Simulation summary

In experiments on Cu (Fm-3m), the mean surface energy is 1.72 J/m² (solid at melting point). When a (1 1 0)-oriented fcc Cu surface (6.3 Å film) is calculated with PBEsol, the surface energy per unit area is 1.87 J m-2. We ran r2SCAN+rVV10 on a (1 0 0)-oriented Cr$_3$B$_4$ surface (space group Immm) (5.8 Å film) (remark: doubtful: it includes the strain energy of another functional's geometry) and found that its surface energy per unit area is 4.03 J m-2. We ran WC on the (010) surface of CrVP2 (space group Imm2) (4.7 Å film) (remark: doubtful: it includes the strain energy of another functional's geometry) and found that its surface energy per unit area is 2.87 J m-2. We ran r2SCAN+rVV10+SOC on a (1 0 0)-oriented LaCo$_2$Ge$_2$ surface (space group I4/mmm) (8.0 Å film) (remark: doubtful: it includes the strain energy of another functional's geometry) and found that its surface energy per unit area is 1.68 J m-2.